Calculated properties

compound & space group & method & 5s orbital population per In atom (occupied states) & mean energy of the filled indium 5s states measured from the valence band edge [eV] & 5p orbital population per In atom (occupied states) & 3p orbital population per Al atom (occupied states) & 3p orbital population per P atom (occupied states) & 3p orbital population per S atom (occupied states) \\
\hline
orthorhombic InAlP$_{2}$S$_{8}$ & P222 & r2SCAN+rVV10 & 0.9 & -6.11 & 1.5 & 1.6 & 2.8 & 4.5 \\